Formula; System; Method; Remark; Result
MoO2Br2 + SiI3 → MoO2Br + SiBrI3 reaction with all species adsorbed on Si-terminated Mo5Si3(110); -; RPBE//rev-vdW-DF2; "close to its periodic image, so may depend on the cell's size; the barrier may be far too high, as the top wasn't joined to the reactant; no saddle, as the path falls straight to the products"; activation energy along the proposed path, from separately adsorbed reactants 0.19 eV
amorphous HfO2 with 6.7 OH per nm²; "Br atom (bonded to Si; accepting an H bond from O; one of 3 alike) of intact adsorbed SiBr4, coverage 0.84 per nm²"; PBEsol ΔSCF on r²SCAN+rVV10 geometries; "its lab check passed, but had no case like this; one small patch, and a learned potential made the glass; at best metastable, as a reacted form is lower"; BE(Br 3d5/2) relative to E_vac of the surface prior to adsorption (single-line experimental calibration) 73.04 eV